Calculated properties

1. rhombohedral YScIn2N4 (space group No. 166): optB88-vdW directional harmonic mean hole mass ⟨1/mh*⟩⁻¹ 0.614 mₑ
2. trigonal KIrS2 (space group No. 164): TASK directional harmonic mean hole mass ⟨1/mh*⟩⁻¹ 0.981 mₑ